## Mo3 Se1 Te7 W1 in Pm, #6, 2D sheet, thickness 1 layer
PBE+D3(BJ) results
DOS within ~0.2 eV of EF: 0.279 states/eV per atom

## Mo1 N2 Ti3 in Imm2, #44
DFT-PBE results
DOS within ~0.2 eV of EF: 0.655 states/eV per atom

## C2 Nb1 V1 in P4/mmm, #123, (110)-oriented surface, 4.4-Å-thick slab
DFT-PBE results
DOS within ~0.2 eV of EF: 0.499 states/eV per atom

## Au1 Cu2 Sn1 in Ama2, #40, (100)-oriented surface, 8.7-Å-thick slab
PBE+rVV10L results
DOS within ~0.2 eV of EF: 0.259 states/eV per atom

## Ga1 Sc1 in Pm-3m, #221, (110)-oriented surface, 4.7-Å-thick slab
DFT (LDA) results
DOS within ~0.2 eV of EF: 1.067 states/eV per atom

## Hf1 N1 in P63/mmc, #194, (10-10)-oriented surface, 8.1-Å-thick slab
DFT-PBE results
DOS within ~0.2 eV of EF: 0.334 states/eV per atom

## FeB-type TiSi in Pnma, #62, (100)-oriented surface, 9.7-Å-thick slab
vdW-DF-C09 results
DOS within ~0.2 eV of EF: 0.558 states/eV per atom

## Ag2 Au1 in P-3m1, #164
DFT-PBEsol results
DOS within ~0.2 eV of EF: 0.260 states/eV per atom
⟨vF⟩: 13.34 10⁵ m/s

## rutile VO2 in P42/mnm, #136, (100)-oriented surface, 6.9-Å-thick slab
DFT (LDA) results
remark: doubtful
DOS within ~0.2 eV of EF: 0.865 states/eV per atom

## Nb1 S2 in P42/mnm, #136
DFT-PBEsol results
DOS within ~0.2 eV of EF: 0.502 states/eV per atom

## As1 Mo1 P1 in Cmc21, #36
DFT-r2SCAN results
DOS within ~0.2 eV of EF: 0.161 states/eV per atom

## L10 FePt, (110)-oriented surface, 7.6-Å-thick slab
DFT (LDA) results
DOS within ~0.2 eV of EF: 1.167 states/eV per atom
highest spin magnetic moment among all atomic sites: 2.989 Bohr magnetons

## monoclinic CoGe
DFT-PBEsol results
DOS within ~0.2 eV of EF: 0.591 states/eV per atom

## Ni2CuSn in Ama2
DFT-PBE results
DOS within ~0.2 eV of EF: 0.579 states/eV per atom

## Pb1 Th1 in R-3m, #166, (11-20)-oriented surface, 7.0-Å-thick slab
r²SCAN+SOC results
DOS within ~0.2 eV of EF: 0.961 states/eV per atom

## S2 V1 in P-3m1, #164
r²SCAN+D3(BJ) results
DOS within ~0.2 eV of EF: 0.728 states/eV per atom
⟨vF⟩: 3.109 10⁵ m/s

## Mg1 Pd1, film with its surfaces parallel to the (110) planes, thickness ~9 Å, Ca replacing the outermost Mg atoms
DFT (LDA) results
remark: doubtful
DOS within ~0.2 eV of EF: 0.399 states/eV per atom

## FeB-type HfSi, (100)-oriented surface, 10.3-Å-thick slab
DFT (LDA) results
DOS within ~0.2 eV of EF: 0.566 states/eV per atom

## S1 Se1 Ti1 in P3m1, #156
DFT-PBEsol results
DOS within ~0.2 eV of EF: 0.264 states/eV per atom
⟨vF⟩: 3.726 10⁵ m/s

## Al1 Cu3 in Pmmn, #59, (100)-oriented surface, 6.4-Å-thick slab
PBEsol+D3(BJ) results
DOS within ~0.2 eV of EF: 0.429 states/eV per atom

## Cl1 Y1 in R-3m, #166, 2D sheet, thickness 1 layer
DFT (LDA) results
DOS within ~0.2 eV of EF: 1.557 states/eV per atom

## B2 Fe1 Ni1 in Pmn21, #31, (010)-oriented surface, 15.6-Å-thick slab
DFT-PBEsol results
remark: doubtful
DOS within ~0.2 eV of EF: 0.643 states/eV per atom

## Sn, film with its surfaces parallel to the (001) planes, film thickness ~9 Å
WC results
DOS within ~0.2 eV of EF: 0.547 states/eV per atom

## γ′-Co3Al, (111)-oriented surface, 8.1-Å-thick slab
DFT-PBE results
DOS within ~0.2 eV of EF: 1.332 states/eV per atom
near-EF spin polarization: -73.07 %
highest spin magnetic moment among all atomic sites: 1.544 Bohr magnetons